Computed values

compound, space group, theory, calculated energy band gap [eV], observed
geikielite (MgTiO3), R-3, HSEsol, 5.21, band gap = 3.7 eV (geikielite)